DFT results

When an I atom (bonded to 3 Ru of the surface; one of 3 alike) of reacted TiI4 (split into ITi (on O and Ru) and 3 × I (on Ru)) on Ru(0001) slab with an ordered (2×2) overlayer of O adatoms in threefold hcp positions (¼ monolayer) (coverage 0.99 × 10¹⁴ cm⁻²) is calculated with r2SCAN ΔSCF on r2SCAN+rVV10 geometries (remark: its lab check passed, but had no case like this; other products may be lower), the I 3d5/2 binding energy (referenced to the Fermi level, calibrated to one measured line) is 619.66 eV.
We ran transition-state theory on optB88-vdW//r2SCAN+rVV10 on bis(dimethylamino)dimethylsilane adsorbed on bare TiSi$_2$ (C54) (001) (lateral cell area 1.57 nm², under 10 Pa of gas) (remark: not checked against measurements; the slab has a lower form) and found that its log10(equilibrium coverage) of the molecularly adsorbed species at 250 °C, as a fraction of sites and with reactions neglected is -3.5.
When an Au$_{Si}$-C$_{i}$ pair in diamond cubic Si (charge 0, spin 3/2, about Cs symmetry, nucleus: Si with 3 Si at 2.38 to 2.39 Å and 1 Au at 2.53 Å, 5.66 Å from the atom with the most spin) is calculated with DFT-HSE06 (remark: a state with opposed spins is lower; the ground state is unsure), the atomic spin population (Voronoi partitioning) is 0.084 electrons, the l = 0 projected spin population in the atom's PAW sphere is 0.005 electrons, the p-projected spin magnetization within the atom's PAW sphere is 0.023 electrons and the d-projected spin magnetization within the atom's PAW sphere is 0.005 electrons.
When fluorine interstitial defect in a-Ga-Zn-O, Ga/Zn = 2/1 (site occupied as fluoride at defect charge -1, F shared by two Ga cations 1.98 and 2.04 Å away, electron chemical potential at the CBM, ½F$_2$ reference state) is calculated with DFT-HSE06 (remark: a learned potential made the glass; not checked against measurements; one site in one model), the energy required to form the defect in charge state -1 is -3.27 eV.
We ran DFT-r2SCAN on an O atom (bonded to 2 Ga and 1 Zn; 2.85 Å from the defect) at an O vacancy holding one H (charge +1; as H on metal; the missing O was bonded to 1 In, 2 Ga and 1 Zn; nearest metals Ga at 1.7 Å, In at 2.5 Å, Ga at 2.6 Å, Zn at 2.7 Å and Ga at 3.4 Å) in amorphous InGaZnO4 of low density (5.53 g/cm³) (remark: such values missed their lab check; a learned potential made the glass) and found that its ¹⁷O quadrupole coupling constant (C_Q) is 5.26 MHz and its EFG asymmetry parameter η is 0.56.
When a free-standing 2.36 nm thick (001) film of NbAs in I41md (16 atomic layers, unlike faces with the top one Nb-terminated, 300 K, current along the less conductive in-plane <100> axis, by projection on atomic spheres) is calculated with DFT-r2SCAN (remark: magnetic here, unlike the bulk, perhaps spuriously), the proportion of the total ballistic conductance G$_{bal}$ in atomic plane 1 from the top (a plane of niobium) is 23.2 %, the proportion of the total ballistic conductance G$_{bal}$ in atomic plane 2 from the top (a plane of arsenic) is 1.7 %, the proportion of the total ballistic conductance G$_{bal}$ in atomic plane 3 from the top (a plane of niobium) is 11.7 %, the proportion of the total ballistic conductance G$_{bal}$ in atomic plane 4 from the top (a plane of arsenic) is 1.1 %, the proportion of the total ballistic conductance G$_{bal}$ in atomic plane 5 from the top (a plane of niobium) is 8.6 % and the proportion of the total ballistic conductance G$_{bal}$ in atomic plane 6 from the top (a plane of arsenic) is 0.9 %.
When an adlayer of tmeda on Co(0001) (1.33 nm² cell, tmeda: tetramethylethylenediamine) is calculated with r2SCAN+rVV10//rev-vdW-DF2 (remark: not checked against measurements), the coverage-averaged adsorption energy at 0.8/nm², per adsorbate, negative when stable is -1.86 eV, the coverage-averaged adsorption energy at 1.5/nm², per adsorbate, negative when stable is -1.58 eV, the coverage-averaged adsorption energy at 2.3/nm², per adsorbate, negative when stable is -1.30 eV and the coverage-averaged adsorption energy at 3.0/nm², per adsorbate, negative when stable is -1.10 eV.
We ran PBEsol ΔSCF on r2SCAN+rVV10 geometries on a C atom (bonded to 3 H and Al; one of 5 alike) of intact adsorbed Al2Me6 on (101) face of alpha-cristobalite SiO$_2$ carrying 4.9 hydroxyls per square nanometre as single silanols (coverage 0.61 × 10¹⁴ cm⁻²) (remark: not checked against measurements; partly dissociated, with a bond stretched by over 18%) and found that its core-level C 1s binding-energy shift (relative to C bonded to 3 H and Al in gaseous Al2Me6) is -0.55 eV.